DFT results

1. Si-O bond-breaking step in wet etching of Hf silicate by aqueous HF plus H3O⁺ (cluster model SiF3-OHf(OH)3), explicit solvation by 3 extra waters, 1 molar etchant in preassociated form, associative channel: LC-ωPBE-D3(BJ)/SMD//B3LYP-D4 (remark: this method missed its lab check; includes the metal's uptake of water; the metal may hold too few waters; forms with a further bridge, which can be much lower, were left out) free energy of the pre-reaction complex with respect to the isolated reactants at 25 °C -77.6 kJ mol⁻¹, ΔG of TS1 for Si-F bond formation at 25 °C with respect to the separate reactants -50.5 kJ mol⁻¹, G(first intermediate, adduct) − G(separated reactants) at 25 °C -86.8 kJ mol⁻¹, free energy at 25 °C of the second activated complex (2 hydrogen transfers) relative to the sum of the individual reactant free energies -52.2 kJ mol⁻¹, free energy of intermediate 2 (an adduct) with respect to the isolated reactants at 25 °C -63.3 kJ mol⁻¹, free-energy change at 25 °C on going from the isolated reactants to the third transition state (formation of the Si-O bond) -51.7 kJ mol⁻¹
2. cleavage of the Ga–O bond in the Ga(OH)2(H2O)–OZn(OH)(H2O)2 cluster (a model of In, Ga, Zn or Sn oxide, e.g. IGZO or ITO) by aqueous HCl, 3 additional explicit water molecules, 1 M preassociated etchant, incoming ligand binds to the metal first: ωB97M-V/C-PCM//B3LYP-D4 (remark: this method missed its lab check; includes the metal's uptake of water; the metal may hold too few waters; forms with a further bridge, which can be much lower, were left out) free energy of the pre-reaction complex with respect to the isolated reactants at 25 °C -93.1 kJ mol⁻¹, ΔG of TS1 for Ga-Cl bond formation at 25 °C with respect to the separate reactants -69.8 kJ mol⁻¹, G(intermediate) − G(separated reactants) at 25 °C (bond intact, new non-aqua ligand on the metal) -78.4 kJ mol⁻¹, Gibbs free energy change from the separated reactants to the product complex at 25 °C -52.2 kJ mol⁻¹